First-principles data

compound  space group  case  method  calculated band gap [eV]  experiment
beta-Si$_3$N$_4$  P6$_3$/m  biaxial ε$_∥$ = +0.5%, (0001) plane  DFT (PBEsol)  4.26  unstrained Si3N4 (amorphous): band gap 5.0 eV (stoichiometric)
Zr$_2$Fe$_3$Ga  P6$_3$/mmc  under biaxial strain of +2.4% in the (10$\bar{1}$0) plane, other dimensions fixed  DFT (PBEsol)  0.00  -